Computed values

formula & symmetry & system & functional & mean atomic volume [Å³/atom] \\
\hline
Sn2Rh2Sr & Fmmm, orthorhombic & - & DFT-HSE06 & 22.5 \\
SnHgCl6 & R-3, rhombohedral & - & optB88-vdW & 25.6 \\
MoWTa4 & P4/mmm, tetragonal & - & vdW-DF3-opt1 & 17.0 \\
Zn2Ti3Si & P4/mmm, tetragonal & - & DFT (LDA) & 14.0 \\
Al2S3 & I41md, tetragonal & - & DFT-PBEsol & 23.6 \\
In3SbTe2 & Immm, orthorhombic & - & PET-OMat-S (machine-learned potential) & 30.4 \\
In5P2As2Sb & I-4m2 & - & GFN1-xTB (tight binding) & 28.6 \\
Sn2CuPd2 & P-3m1, trigonal & - & DFT-PBEsol & 18.1 \\
CaBa2Se3 & P-3m1, trigonal & - & SCAN+rVV10 & 32.5 \\
In2Al2P3As & R3m & - & DFT (LDA) & 23.0 \\
ZrBa2Li2S5 & C2/m, monoclinic & (001) in-plane biaxial strain of +0.5% & DFT-PBEsol & 22.6 \\
KIn3F4 & Pm & - & DFT-r2SCAN & 20.2 \\